| compound | case | theory | remark | result |
|---|---|---|---|---|
| clean W(110) | tricarbonyl(trimethylenemethane)ruthenium adsorbed on a full inhibitor layer of trimethoxy(propyl)silane (bound by Si(nPr)(OMe)3 → SiC5H13O2* + CH2O* + ½ H2; 2.0 per nm²), less one molecule per cell,, surface cell area 1.48 nm² | transition-state theory on r2SCAN+rVV10 | not checked against measurements; the adsorbed molecule has taken so much charge that it has all but reacted; the reference layer relaxed to a lower form; with estimated vibrations | activation energy for molecular desorption from the Arrhenius equation at 250 °C 4.78 eV; log₁₀ of the Arrhenius prefactor for desorption of the intact molecule, in s⁻¹, at 250 °C 20.3; log10 k_des (k_des in s⁻¹) for desorption of the intact molecule at 150 °C -36.7; log10 k_des (k_des in s⁻¹) for desorption of the intact molecule at 250 °C -25.7; log10 k_des (k_des in s⁻¹) for desorption of the intact molecule at 350 °C -18.4 |
| amorphous SiO2 with 4.1 OH per 100 Å² of surface | tricarbonyl(trimethylenemethane)ruthenium adsorbed on a full inhibitor layer of tris(dimethylamino)(methyl)silane (bound by SiMe(NMe2)3 + H* → SiC5H15N2* + C2H7N; 1.4 per nm²), surface cell area 1.45 nm² | transition-state theory on rev-vdW-DF2//r2SCAN+rVV10 | not checked against measurements; one patch of a glass that a learned potential made; the slab has a lower form; with estimated vibrations | activation energy for molecular desorption from the Arrhenius equation at 250 °C 0.48 eV; log10 k_des (k_des in s⁻¹) for desorption of the intact molecule at 150 °C 11.8; log10 k_des (k_des in s⁻¹) for desorption of the intact molecule at 250 °C 12.9 |
| non-crystalline Si3N4 with 4.3 surface NH2 and 4.3 surface NH per square nanometer | tetrakis(dimethylamido)hafnium adsorbed, surface cell area 1.16 nm² | transition-state theory on optB88-vdW//r2SCAN+rVV10 | not checked against measurements; one patch of a glass that a learned potential made; the adsorbed molecule has a nearly broken bond; the slab has a lower form | activation energy for molecular desorption from the Arrhenius equation at 250 °C 1.14 eV; log10 k_des (k_des in s⁻¹) for desorption of the intact molecule at 150 °C 9.9; log10 k_des (k_des in s⁻¹) for desorption of the intact molecule at 250 °C 12.6 |
| bare Cu(111) | bis(ethylcyclopentadienyl)ruthenium adsorbed on a full inhibitor layer of aniline (bound by aniline → C6H6N* + ½ H2; 5.4 per nm²), less one molecule per cell,, 1.48 nm² cell | transition-state theory on optB88-vdW//r2SCAN+rVV10 | not checked against measurements; with estimated vibrations | activation energy for molecular desorption from the Arrhenius equation at 250 °C 0.78 eV; log10 k_des (k_des in s⁻¹) for desorption of the intact molecule at 150 °C 8.9; log10 k_des (k_des in s⁻¹) for desorption of the intact molecule at 250 °C 10.7; log10 k_des (k_des in s⁻¹) for desorption of the intact molecule at 350 °C 11.9 |
| amorphous Al2O3 with 7.2 OH per 100 Å² of surface | isopropoxodimethylaluminium adsorbed on a full inhibitor layer of bis(dimethylamino)dimethylsilane (bound by SiMe2(NMe2)2 + H* → SiC4H12N* + C2H7N; 1.8 per nm²), less one molecule per cell,, surface cell area 1.11 nm² | transition-state theory on optB88-vdW//r2SCAN+rVV10 | not checked against measurements; one patch of a glass that a learned potential made; the slab has a lower form; with estimated vibrations | activation energy for molecular desorption from the Arrhenius equation at 250 °C 2.37 eV; log10 k_des (k_des in s⁻¹) for desorption of the intact molecule at 150 °C -7.7; log10 k_des (k_des in s⁻¹) for desorption of the intact molecule at 250 °C -2.2; log10 k_des (k_des in s⁻¹) for desorption of the intact molecule at 350 °C 1.4 |
| amorphous HfO2 with 6.7 OH per 100 Å² of surface | bis(ethylcyclopentadienyl)ruthenium adsorbed on a full inhibitor layer of (dimethylamino)trimethylsilane (bound by SiMe3(NMe2) + H* → SiC3H9* + C2H7N; 2.5 per nm²), less one molecule per cell,, surface cell area 1.19 nm² | transition-state theory on ωB97M-V//r2SCAN+rVV10 | not checked against measurements; one patch of a glass that a learned potential made; with estimated vibrations | activation energy for molecular desorption from the Arrhenius equation at 250 °C 1.11 eV; log10 k_des (k_des in s⁻¹) for desorption of the intact molecule at 150 °C 5.0; log10 k_des (k_des in s⁻¹) for desorption of the intact molecule at 250 °C 7.5; log10 k_des (k_des in s⁻¹) for desorption of the intact molecule at 350 °C 9.2 |
| TiN(100) (clean surface) | Mo(C6H6)2 adsorbed on a full inhibitor layer of acetylacetone (enol) (bound by Hacac → C5H7O2* + ½ H2; 3.4 per nm²), surface cell area 1.78 nm² | transition-state theory on optB88-vdW//r2SCAN+rVV10 | not checked against measurements; a structure isn't fully relaxed; its electronic state is in doubt; with estimated vibrations | activation energy for molecular desorption from the Arrhenius equation at 250 °C 0.63 eV; log10 k_des (k_des in s⁻¹) for desorption of the intact molecule at 150 °C 9.0; log10 k_des (k_des in s⁻¹) for desorption of the intact molecule at 250 °C 10.4; log10 k_des (k_des in s⁻¹) for desorption of the intact molecule at 350 °C 11.4 |
| a-WO3 with 4.1 OH/nm² (W native oxide model) | tricarbonyl(trimethylenemethane)ruthenium adsorbed on a full inhibitor layer of acetic acid (bound by AcOH + OH* → C2H3O2* + H2O; 3.4 per nm²), less one molecule per cell,, surface cell area 1.46 nm² | transition-state theory on rev-vdW-DF2//r2SCAN+rVV10 | not checked against measurements; one patch of a glass that a learned potential made; with estimated vibrations | activation energy for molecular desorption from the Arrhenius equation at 250 °C 0.53 eV; log10 k_des (k_des in s⁻¹) for desorption of the intact molecule at 150 °C 11.2; log10 k_des (k_des in s⁻¹) for desorption of the intact molecule at 250 °C 12.4 |
| clean Ru(0001) | HfI4 adsorbed on a full inhibitor layer of pyridine (bound by pyridine → pyridine*; 2.5 per nm²), less one molecule per cell,, surface cell area 1.57 nm² | transition-state theory on rev-vdW-DF2//r2SCAN+rVV10 | not checked against measurements; the inhibitors move aside, over an unknown barrier; with estimated vibrations | activation energy for molecular desorption from the Arrhenius equation at 250 °C 3.45 eV; log10 k_des (k_des in s⁻¹) for desorption of the intact molecule at 150 °C -22.5; log10 k_des (k_des in s⁻¹) for desorption of the intact molecule at 250 °C -14.7; log10 k_des (k_des in s⁻¹) for desorption of the intact molecule at 350 °C -9.4 |